| Compound | Space group | System | Functional | Remark | Result |
|---|---|---|---|---|---|
| Sr2Rh4CuSb3 | C222 | substitutional cobalt on the rhodium site (site 1 of 3), site fraction 1/12 | PBEsol | - | DOS near EF (about ±0.4 eV) 0.635 states/eV per atom; spin polarization near EF 1.50 %; total spin magnetic moment of the cell 0.815 Bohr magnetons; highest spin magnetic moment among all atomic sites 0.667 Bohr magnetons |
| LaRhGe2 | Cmcm | - | PBEsol | - | DOS near EF (about ±0.4 eV) 0.529 states/eV per atom |
| Cr5Al6 | Immm | - | r2SCAN-L | not the ground state | DOS near EF (about ±0.4 eV) 0.503 states/eV per atom; spin polarization near EF -1.42 %; highest spin magnetic moment among all atomic sites 2.917 Bohr magnetons |
| ZrCr6Ge6 | P6/mmm | neutral Ge vacancy (site 1 of 3), 39-atom cell | r2SCAN | - | DOS near EF (about ±0.4 eV) 0.727 states/eV per atom |
| YRh2Sn | I4/mmm | substitutional indium on the tin site, site fraction 1/8 | optB88-vdW | - | DOS near EF (about ±0.4 eV) 0.459 states/eV per atom |
| TiTa2Mo5 | I4/mmm | - | PBEsol | - | DOS near EF (about ±0.4 eV) 0.780 states/eV per atom |
| Sc6SiSe3S2 | C2/m | - | r2SCAN | - | DOS near EF (about ±0.4 eV) 0.442 states/eV per atom |
| hcp Fe | P63/mmc | Mo substituting for Fe, 1 in 36 | MS0 | doubtful | DOS near EF (about ±0.4 eV) 0.837 states/eV per atom; spin polarization near EF -50.30 %; total spin magnetic moment of the cell 92.9 Bohr magnetons; highest spin magnetic moment among all atomic sites 2.756 Bohr magnetons |